{"compound": "SnTi₃", "space_group": "Pm-3m, no. 221", "method": "AM05", "density of states within about 0.2 eV of the Fermi level [states/eV per atom]": 1.489}